Q: What does DFT (LDA) give for a (0 0 1) slab of LaZr$_{8}$ (I4/mmm) (9.0 Å film) (remark: doubtful)?
A: The electronic density of states near the Fermi level (within about 0.2 eV) is 1.840 states/eV per atom.

Task: estimate the DFT (LDA) result for the (010) surface of RuBiAs (P21/c) (9.7 Å film).
Answer: electronic density of states near the Fermi level (within about 0.2 eV) 0.490 states/eV per atom

Q: What does HSEsol give for a (1 1 0) slab of AuAgSb (F$\bar{4}$3m) (13.6 Å film)?
A: The electronic density of states near the Fermi level (within about 0.2 eV) is 0.343 states/eV per atom.

Task: estimate the DFT (LDA) result for HfZrSn (P4/nmm).
Answer: electronic density of states near the Fermi level (within about 0.2 eV) 0.757 states/eV per atom

Q: What does mBEEF give for a (1 0 0) slab of W$_{6}$Mo (Fmmm) (7.9 Å film)?
A: The electronic density of states near the Fermi level (within about 0.2 eV) is 0.847 states/eV per atom.

Q: What does PBEsol+SOC give for a (1 0 0) slab of TiAgAl$_{2}$ (I$\bar{4}$m2) (5.8 Å film)?
A: The electronic density of states near the Fermi level (within about 0.2 eV) is 0.993 states/eV per atom.

Q: What does DFT-r2SCAN give for a (1 0 1) slab of L10 AuCu (6.6 Å film)?
A: The electronic density of states near the Fermi level (within about 0.2 eV) is 0.298 states/eV per atom.

Task: estimate the DFT-HSE06 result for the (10-10) surface of Pt2Te (P63/mmc) (13.5 Å film) (remark: doubtful).
Answer: electronic density of states near the Fermi level (within about 0.2 eV) 0.441 states/eV per atom

Task: estimate the AM05 result for the (001) surface of MgRuO4 (P2/c) (12.6 Å film).
Answer: electronic density of states near the Fermi level (within about 0.2 eV) 0.671 states/eV per atom

Q: What does DFT-r2SCAN give for a (1 0 0) slab of TiVN (P2$_{1}$/c) (10.0 Å film)?
A: The electronic density of states near the Fermi level (within about 0.2 eV) is 0.691 states/eV per atom.

Task: estimate the SG4 result for Sr$_{2}$Ca$_{6}$Ir (Fm$\bar{3}$m) (remark: doubtful).
Answer: electronic density of states near the Fermi level (within about 0.2 eV) 0.718 states/eV per atom

Task: estimate the HISS result for a (1 0 1) slab of ordered Ta$_{0.1}$Nb$_{0.9}$ (P4/mmm) (12.8 Å film).
Answer: electronic density of states near the Fermi level (within about 0.2 eV) 0.845 states/eV per atom